Calculated properties

| Formula | Space group | System | Method | Result |
|---|---|---|---|---|
| rhombohedral HgCd$_{4}$Mg$_{2}$Se$_{7}$ | R3m, #160 | - | sX-LDA | computed largest energy gap near the Fermi level 1.002 eV; computed HOMO-LUMO energy gap ΔE$_{HL}$ 1.002 eV |
| tetragonal AlCuCoTa | P4mm, #99 | Ir$_\text{Co}$ center, site fraction 1/8 | r2SCAN | cell length a 2.827 Å; cell parameter along the c axis 6.645 Å; mean dopant–neighbour distance over the 13 closest atoms 2.700 Å; relative change in volume per atom 1.210 % |
| cubic Cr$_{23}$C$_{6}$ | Fm$\bar{3}$m, #225 | - | OFR2 | density of states within about 0.4 eV of the Fermi energy 0.822 states/eV per atom |
| rhombohedral Al$_{8}$Mn$_{5}$ | R3m, #160 | Co$_\text{Al}$ center (next to 8 Al and 4 Mn), site fraction 1/16 | PET-OMat-S (machine-learned potential) | substitution energy -0.37 eV |